DFT results

We ran r²SCAN on SrThN2 (R-3m) and found that its density is 7.89 g/cm³ and its cohesive energy is 5.86 eV/atom.